Computed values

When the (001) surface of BaIrIn2 (Cmcm) (4.0 Å film) is calculated with hybrid DFT (HSE06), the DOS within ~0.2 eV of E_F is 0.712 states/eV per atom.
We ran rVV10 on a neutral Hf vacancy (next to 4 S and 2 Se) in Hf3TiS2Se6 (C2/m) (36-atom cell) and found that its DOS within ~0.4 eV of E_F is 0.382 states/eV per atom.